Calculated properties

Formula, Space group, System, Theory, Remark, Result
GeTe, R3m, "cleavage on the (0001) plane, polar rhombohedral structure, cut between atomic planes 2.24 Å apart, with Ge outermost on one side and Te on the other", r²SCAN, not checked against measurements; may depend on the slab's thickness, unrelaxed work of separation (both surfaces combined) 0.555 J/m²; rigid separation energy per cut bond 0.18 eV
Mo, Im-3m, "O-P pair (interstitial O and P on Mo's site), 108-site supercell", r²SCAN, "not checked against measurements; the interaction reaches far, so further shells and periodic images may matter; only an order of magnitude, with no vibrational entropy", log10 of the equilibrium association constant K = [XY]/([X][Y]) in dilute solution at 100 °C (pair and free-solute concentrations per host atom) 10.7; log10 of the equilibrium association constant K = [XY]/([X][Y]) in dilute solution at 400 °C (pair and free-solute concentrations per host atom) 6.2
Ru grain-boundary diffusion in the Σ = 11 (113)[1-10] symmetric tilt GB of FCC Rh, -, -, RPBE, the same calculation in r2SCAN missed its lab check, Q along [1-10] (formation + migration) 2.41 eV
adsorbed O3 on Ir(111) with preadsorbed PF3 at 2.9 per nm², -, 1.03 nm² cell, r²SCAN+rVV10//rev-vdW-DF2, "the same calculation in rev-vdW-DF2 missed its lab check on clean surfaces; a stray imaginary mode, so a lower structure may lie near; an adsorbed state may be short-lived; it may split as it lands", adsorption energy E_ads (negative = bound) -3.12 eV; change in adsorption energy relative to the clean surface (positive = weaker binding) -0.05 eV
sublimation Mg2(C9H20NSi)4(s) → Mg2(C9H20NSi)4(g) (C9H20NSi has SMILES C[Si](C)(C)[N-]C1CCCCC1), -, "molecular crystal, space group P-1, 1 formula unit per primitive cell", PBE0-D4//rev-vdW-DF2, the same calculation in rev-vdW-DF2 missed its lab check on differences between like compounds, "ΔE_sub (static, no vibrations) 172.3 kJ mol⁻¹; molar sublimation enthalpy Δ_subH_m(298 K) 171.7 kJ mol⁻¹; static sublimation energy (D4 dispersion term only) 208.2 kJ mol⁻¹"
amorphous In-Ga-Zn-O (In:Ga:Zn = 10:1:1), -, "In atom (bonded to 5 O; 3.06 Å from the defect) at interstitial H (charge -1; as H on metal; nearest metals In at 1.7 Å, In at 2.0 Å, In at 3.1 Å, In at 3.5 Å and Ga at 3.7 Å)", r²SCAN, "such values missed their lab check, which had only other elements; a learned potential made the glass; usually not the lowest form at this charge", ¹¹⁵In quadrupole coupling C_Q (eQV_zz/h) 330 MHz; EFG tensor asymmetry 0.69
"hydroxylated monoclinic-phase HfO2 (001), bridging OH density 7.6 per nm²", -, "ordered monolayer of the silanetriol C10H7F17O3Si (O-H* + R-Si(OH)3 → O-Si(OH)2R* + H2O, R = 1H,1H,2H,2H-perfluorodecyl), 2.53 molecules per nm², 2 per cell", rev-vdW-DF2, this kind of calculation missed its lab check; the silanes aren't cross-linked, "monolayer thickness d between the uppermost atoms of the uncoated substrate and of the molecules, neglecting H 11.7 Å"
2H-MoS2 (P63/mmc) with N on 1.56% of the S sites (5.8×10²⁰ cm⁻³), -, "bulk layered crystal, periodic array of neutral dopants, at the undoped r2SCAN+rVV10 lattice, no spin-orbit coupling", TASK on r²SCAN+rVV10 geometries, not checked against measurements, energy of the conduction valley at K relative to the valley between Γ and K (undoped host) -0.071 eV; change on doping in the energy of the conduction valley at K relative to the valley between Γ and K -0.065 eV